Task: estimate the DFT (LDA) result for U2Cu2In in P4/mbm (remark: not the ground state; doubtful: it includes the strain energy of another functional's geometry).
Answer: ΔE_f 0.41 eV per atom

Task: estimate the mBEEF result for NaCuPS₄ in I4̄ (remark: doubtful: it includes the strain energy of another functional's geometry).
Answer: ΔE_f -0.53 eV per atom

Q: What does SevenNet-0 (machine-learned potential) give for rubidium hexafluorouranate(IV) (Rb₂UF₆) in P6̄2m?
A: The ΔE_f is -3.28 eV per atom.

Task: estimate the mBEEF result for MgAlB₄ in P6/mmm.
Answer: ΔE_f -0.17 eV per atom